Crystal; Space group; Method; d ln M/d ln V; B [GPa]
ZrTi4Te8; R-3m; r²SCAN+rVV10; 1.97; 48.1